Computed values

TASK gives Zn_Al defect near the interface between amorphous Al₂O₃ and the amorphous InGa₃Zn₂O₈ beneath it (a-Al₂O₃ side, 0.2 Å from interface 2, site with 4 O nearest neighbors) (remark: one site in one model; a metastable level in HSE06; the glass itself may hold the carrier; the same calculation in HSE06 missed its lab check) a 0/-1 trap level above the valence band edge of amorphous InGa₃Zn₂O₈ of 0.52 eV.
HSE predicts that Ti_Ga defect near the interface between amorphous HfO₂ and the amorphous InGa₃Zn₂O₈ beneath it (a-InGa₃Zn₂O₈ side, 0.5 Å from interface 2, site with 4 O nearest neighbors) (remark: one site in one model; one charge is only metastable; the glass itself may hold the carrier; includes a wider rearrangement of the stack; not converged with the cell's size) has a +1/0 trap level above the valence band edge of amorphous InGa₃Zn₂O₈ of 3.71 eV, an Ec − E(+1/0), amorphous InGa₃Zn₂O₈ of -0.85 eV, a +1/0 trap level above the valence band edge of amorphous HfO₂ of 3.63 eV and an Ec − E(+1/0), amorphous HfO₂ of 1.93 eV.